- theta-Al2O3, nearest-neighbor v(O)–Mg(Al) pair, charge 0, spin 1/2, on the O site with 3 Al at a mean 1.83 Å and the Al site with 6 O at a mean 1.93 Å, about C1 symmetry, nucleus: O with 4 Al at 1.78 to 1.99 Å, 1.78 Å from the atom with the most spin: r2SCAN on HSE06 geometries (remark: this charge is never the stable one; in a test radical the isotropic part was over 25% off the all-electron value) Fermi contact hyperfine coupling a_iso of ¹⁷O -18.4 MHz, ¹⁷O dipolar hyperfine coupling T (A∥ = a_iso + 2T) -3.49 MHz
- baddeleyite-type HfO2, Ag(Hf), charge 0, spin 1/2, about C1 symmetry, nucleus: O with 1 Ag at 1.97 Å and 2 Hf at 2.09 to 2.12 Å, 2.76 Å from the atom with the most spin: PBEsol on HSE06 geometries Fermi contact hyperfine coupling a_iso of ¹⁷O -5.09 MHz, ¹⁷O dipolar hyperfine coupling T (A∥ = a_iso + 2T) -4.71 MHz, nuclear quadrupole coupling constant of ¹⁷O -6.68 MHz, local spin population from Voronoi analysis 0.028 electrons